Computed values

Within HISS, the (001) surface of CrAl2 [I41/amd] (5.8 Å film) (remark: doubtful: it includes the strain energy of another functional's geometry) is found to have an E_surf of 1.18 J/m^2.

Within r2SCAN+rVV10, the (10-10) surface plane of Ni3Pd3Ge2Si [P-62m, no. 189] (10.7 Å film) (remark: doubtful: it includes the strain energy of another functional's geometry) is found to have an E_surf of 1.88 J/m^2.

The (11-20) surface plane of RuMo2TiN4 [P-3m1, no. 164] (5.7 Å film) was studied in PET-MAD-S 1.6 (machine-learned potential), where its E_surf equals 2.35 J/m^2.

Within DFT (r2SCAN), the (001) surface plane of scheelite-type calcium molybdate (11.3 Å film) is found to have an E_surf of 0.56 J/m^2.

Within DFT (PBEsol), the (110) surface plane of IrMn2Si [F-43m, no. 216] (6.1 Å film) (remark: doubtful) is found to have an E_surf of 2.44 J/m^2.

Within DFT (PBEsol), the (11-20) surface of InAl3As3Sb [P3m1] (8.3 Å film) is found to have an E_surf of 0.55 J/m^2.

Within DFT (r2SCAN), the (010) surface plane of Cd2PbSeTe2 [Cm, no. 8] (4.5 Å film) is found to have an E_surf of 0.22 J/m^2.

The (010) surface plane of RuTaSi [Pnma, no. 62] (5.8 Å film) was studied in BEEF-vdW (remark: doubtful: it includes the strain energy of another functional's geometry), where its E_surf equals 2.90 J/m^2.

The (110) surface plane of Ca2SrBa3 [P4/mmm, no. 123] (9.9 Å film) was studied in WC, where its E_surf equals 0.59 J/m^2.

Within HSE12, the (10-10) surface of Sc2Ni3Si [P63/mmc] (12.8 Å film) (remark: doubtful: it includes the strain energy of another functional's geometry) is found to have an E_surf of 1.92 J/m^2.

The (110) surface plane of CuAg2Mg [Fm-3m, no. 225] (11.1 Å film) was studied in DFT (PBEsol), where its E_surf equals 1.12 J/m^2.

Within PET-MAD-S 1.6 (machine-learned potential), the (11-20) surface plane of Sn2HfSc3C2 [P3m1, no. 156] (5.0 Å film) is found to have an E_surf of 1.76 J/m^2.

The (010) surface of Ba2AgIn2 [C2/m] (10.4 Å film) was studied in HISS (remark: doubtful: it includes the strain energy of another functional's geometry), where its E_surf equals 0.60 J/m^2.

The (11-20) surface plane of Al4Cu2Ni3Pt [P3m1, no. 156] (6.0 Å film) was studied in DFT (r2SCAN), where its E_surf equals 1.65 J/m^2.

Within DFT (PBEsol), the (100) surface of CuFeSb [P4/nmm] (9.6 Å film) is found to have an E_surf of 1.31 J/m^2.

Within r2SCAN+SOC, the (11-20) surface plane of Bi2SrBaLi2 [P-3m1, no. 164] (9.9 Å film) (remark: doubtful: it includes the strain energy of another functional's geometry) is found to have an E_surf of 0.57 J/m^2.

Within DFT (r2SCAN), the (101) surface plane of RuSrPF [P4/nmm, no. 129] (14.5 Å film) is found to have an E_surf of 1.18 J/m^2.

Within SG4, the (101) surface plane of In4AgRh5 [P4/mmm, no. 123] (12.5 Å film) (remark: doubtful: it includes the strain energy of another functional's geometry) is found to have an E_surf of 2.07 J/m^2.

The (110) surface plane of AgYCa2 [P4mm, no. 99] (7.7 Å film) was studied in r2SCAN+SOC (remark: doubtful: it includes the strain energy of another functional's geometry), where its E_surf equals 0.67 J/m^2.

Within DFT (r2SCAN), the (10-10) surface plane of Fe3Zr2Si [P63/mmc, no. 194] (12.8 Å film) is found to have an E_surf of 2.39 J/m^2.

The (100) surface plane of Pd2La2Ca [P4/mbm, no. 127] (11.9 Å film) was studied in HISS (remark: doubtful: it includes the strain energy of another functional's geometry), where its E_surf equals 0.86 J/m^2.

Within r2SCAN+rVV10, the (10-10) surface plane of C14 Fe2Hf [P63/mmc, no. 194] (12.6 Å film) (remark: doubtful: it includes the strain energy of another functional's geometry) is found to have an E_surf of 2.81 J/m^2.

Within hybrid DFT (HSE06), the (100) surface plane of Pt3Ti3Ge2Si [Imm2, no. 44] (8.3 Å film) (remark: doubtful: it includes the strain energy of another functional's geometry) is found to have an E_surf of 2.25 J/m^2.

The (11-20) surface of KHS [R3m] (7.4 Å film) was studied in hybrid DFT (HSE06), where its E_surf equals 0.21 J/m^2.